DFT results

| formula | symmetry | system | method | remark | result |
|---|---|---|---|---|---|
| CaIrB | C2/m | (110) slab, 10.9 Å film | HSE06 | doubtful: it includes the strain energy of another functional's geometry | γ_surf 1.2 J m-2 |
| Pt3Cu | Cmmm | neutral vacancy on the Cu sublattice, 32-atom cell, Pt-rich | PET-MAD-S 1.6 (machine-learned potential) | - | ΔEf 0.4 eV |
| KCl3 | P-1 | S on the Cl site (4-fold site), 1 in 24 | r2SCAN-L | - | M_tot per cell 1.003 μB; maximum site-projected spin moment 0.464 μB |
| La2IrNi4Sb3 | P-4m2 | - | PBEsol | - | DOS near EF (about ±0.4 eV) 0.893 states/eV per atom |
| CoC4N2H4Cl2 | - | neutral N-on-C antisite defect in a sheet, 26-atom cell | HSEsol | doubtful | ionization energy 5.5 eV |
| Mg3YPd4 | P4/mmm | - | PBEsol | - | DOS near EF (about ±0.4 eV) 0.389 states/eV per atom |
| Sr6RhGa2 | P31m | neutral vacancy on the Sr sublattice (11-fold site), 27-atom cell | HSE12s | - | DOS near EF (about ±0.4 eV) 0.598 states/eV per atom |
| Ag2TlInS4 | I-4 | - | r2SCAN | - | crystal density 5.478 g/cc; mean nearest-neighbour distance 2.511 angstrom; unit-cell parameter a 5.909 angstrom; unit cell dimension c 11.51 angstrom; average nearest-neighbor distance around In (CN = 4) 2.484 angstrom; average nearest-neighbor distance around Tl (CN = 4) 2.564 angstrom |
| Sc5Pd4Al | P4/mmm | - | r2SCAN | - | V/N 18 A^3/atom |
| Zr3Pd4 | R-3 | Pt on the Pd site (site 2 of 3), 1 in 16 | PBEsol | - | DOS near EF (about ±0.4 eV) 0.784 states/eV per atom |
| LaHf2Ir2 | I4/mmm | neutral La self-interstitial, 25-atom cell, from the pure elements | HSE06 | doubtful: it includes the strain energy of another functional's geometry | ΔEf 3.0 eV |
| HfTaC2 | R-3m | vanadium on the Ta site, 1 in 7 | PET-OMat-S (machine-learned potential) | - | substitutional energy 0.9 eV |